Computed values

At the ωB97X-D3(BJ) level, gaseous Si(GeH3)Cl3⁺ (doublet, cation of: trichloro(germyl)silane) shows a net Hirshfeld charge on the Si atom of 0.38 e, a Hirshfeld charge on the germyl ligand of 0.46 e, a net charge on each Cl atom from Hirshfeld population analysis of 0.05 e, a Hirshfeld spin density on Si of 0.26, a Hirshfeld spin population on the germyl ligand of 0.45 and an integrated spin density on each Cl atom (Hirshfeld partitioning) of 0.10.
At the ωB97X-D3(BJ) level, gaseous Si(NMe2)(OEt)⁺ (doublet, cation of: (dimethylamido)(ethoxo)silicon) shows a net Hirshfeld charge on the Si atom of 0.67 e, a net Hirshfeld charge on the dimethylamide ligand of 0.22 e, a Hirshfeld group charge q(OEt) of 0.11 e, a Hirshfeld spin density on Si of 0.74, a Hirshfeld spin population on the dimethylamido ligand of 0.11 and a spin population on the ethoxido ligand from Hirshfeld analysis of 0.15.
At the ωB97X-D3(BJ) level, gaseous SiH3(NEtMe)⁺ (doublet, cation of: (ethylmethylamino)silane) shows a net Hirshfeld charge on the Si atom of 0.47 e, a Hirshfeld charge on each terminal H atom bonded to the central Si of -0.03 e, a stockholder (Hirshfeld) charge on the ethyl(methyl)amido ligand of 0.62 e, a Hirshfeld spin density on Si of 0.04, a Hirshfeld spin population on each terminal H atom bonded to the central Si of 0 and a Hirshfeld spin on the ethylmethylamide ligand of 0.92.